Crystal & System & Functional & Remark & Mean initial-state O 1s binding-energy shift (relative to the same atoms without the defect) [eV] \\
\hline
InGaZnO4 quenched into the amorphous state at 3 K ps⁻¹ & 14 O atoms (those within 4 Å of the defect) at an O vacancy (charge 0; the missing O was bonded to 1 In, 1 Ga and 1 Zn; nearest metals Ga at 1.5 Å, Zn at 1.8 Å, In at 1.8 Å, In at 3.4 Å and Zn at 3.4 Å) & DFT-r2SCAN & not checked against measurements; a learned potential made the glass & 0.01 \\